Computed values

At the DFT-PBE level, the (001) surface of hafnium titanate [P2₁] (film 15.1 angstroms in thickness) (remark: doubtful: it includes the strain energy of another functional's geometry) shows a surface energy σ of 2.48 J/m^2.

At the r2SCAN+D3(BJ) level, the (112̄0) surface of Al₃GaO₆ [R3̄] (film 9.8 angstroms in thickness) shows a surface energy σ of 1.96 J/m^2.

At the DFT (LDA) level, the (111) surface of Ga₃Lu [Pm3̄m] (film 4.8 angstroms in thickness) (remark: doubtful: it includes the strain energy of another functional's geometry) shows a surface energy σ of 1.22 J/m^2.

At the PET-MAD-S 1.6 (machine-learned potential) level, the (001) surface of Zintl phase sodium thallide (film 15.0 angstroms in thickness) shows a surface energy σ of 0.42 J/m^2.

At the rev-vdW-DF2 level, the (0001) surface of beta-Sn3N4 [P63/m] (8.6 Å film) (remark: doubtful: it includes the strain energy of another functional's geometry) shows a surface energy σ of 1.67 J/m^2.

At the SevenNet-0 (machine-learned potential) level, the (112̄0) surface of Al₄As₂PSb [R3m] (film 8.2 angstroms in thickness) shows a surface energy σ of 0.53 J/m^2.

According to DFT-PBEsol, the (001) surface of molybdenum digermanide [Pnma] (film 8.5 angstroms in thickness) has a surface energy σ of 2.43 J/m^2.

At the DFT-PBE level, the (001) surface of yttrium orthoniobate [P2/c] (film 5.3 angstroms in thickness) (remark: doubtful: it includes the strain energy of another functional's geometry) shows a surface energy σ of 0.79 J/m^2.

According to DFT-r2SCAN, the (100) surface of Cd₂HgMg₂Se₄Te [C2] (film 19.4 angstroms in thickness) (remark: doubtful: the cells may differ in a second way, such as a distortion that only some of them made, so their differences needn't come from the stated change) has a surface energy σ of 0.69 J/m^2.

According to MACE-MPA-0 (machine-learned potential), the (111) surface of AuCo₃ [Pm3̄m] (film 8.4 angstroms in thickness) has a surface energy σ of 1.43 J/m^2.

According to DFT-PBE, the (010) surface of Zr3WRu2Si3 [Amm2] (5.9 Å film) has a surface energy σ of 2.48 J/m^2.

At the DFT-PBE level, the (110) surface of silicon(IV) oxide [I4̄] (film 12.3 angstroms in thickness) (remark: doubtful: it includes the strain energy of another functional's geometry) shows a surface energy σ of 1.70 J/m^2. In experiments on SiO2 (phase not stated), the mean surface energy is 0.287 J/m².

According to MACE-MPA-0 (machine-learned potential), the (112̄0) surface of InO₄ScZn [R3m] (film 8.5 angstroms in thickness) has a surface energy σ of 1.00 J/m^2.

According to DFT-PBEsol, the (100) surface of orthorhombic PtSi [Pnma] (5.6 Å film) has a surface energy σ of 1.74 J/m^2.

According to DFT-PBE, the (100) surface of ReSi₄Ta [C2/m] (film 7.9 angstroms in thickness) has a surface energy σ of 1.97 J/m^2.

At the SevenNet-0 (machine-learned potential) level, the (110) surface of CdO [F-43m] (5.4 Å film) shows a surface energy σ of 0.67 J/m^2. Experiment gives CdO (Fm-3m) a mean surface energy of 0.5 J/m² (rough surface enthalpy from heat of dissolution of powder, heat of solution calorimetry).

According to DFT-PBE, the (100) surface of Cd2Zn3Se4Te [Imm2] (8.5 Å film) has a surface energy σ of 0.24 J/m^2.

According to DFT (LDA), the (001) surface of hafnium zirconate [P2₁/c] (film 10.8 angstroms in thickness) (remark: doubtful: it includes the strain energy of another functional's geometry) has a surface energy σ of 1.61 J/m^2.

At the DFT-PBE level, the (001) surface of epsilon-FeSi-type nickel monosilicide (film 4.5 angstroms in thickness) (remark: doubtful: it includes the strain energy of another functional's geometry) shows a surface energy σ of 0.92 J/m^2.

According to SCC-DFTB (tight binding), the (0001) surface of 4H-metallic silver [P6₃/mmc] (film 4.8 angstroms in thickness) has a surface energy σ of 1.02 J/m^2. When Ag (Fm-3m) is measured, the mean surface energy is 1.14 J/m² (crystal-vapour).

At the DFT-PBE level, the (11-20) surface of PbSb2O6-type SrSb2O6 [P-31m] (10.7 Å film) shows a surface energy σ of 1.08 J/m^2.

According to DFT-r2SCAN, the (110) surface of rock salt magnesium monoxide (film 7.4 angstroms in thickness) (remark: doubtful: it includes the strain energy of another functional's geometry) has a surface energy σ of 2.53 J/m^2. Measurements on MgO (Fm-3m) find a mean surface energy of 1.2 J/m² (approximate experimental value).

According to DFT-PBEsol, the (100) surface of titanium(IV) oxide-II (film 6.8 angstroms in thickness) has a surface energy σ of 1.28 J/m^2. Experimentally, TiO2 (rutile, P42/mnm) has a mean surface energy of 2.2 J/m² (surface enthalpy).

At the WC level, the (112̄0) surface of O3-sodium cobalt oxide [R3̄m] (film 10.1 angstroms in thickness) (remark: doubtful: it includes the strain energy of another functional's geometry) shows a surface energy σ of 1.90 J/m^2.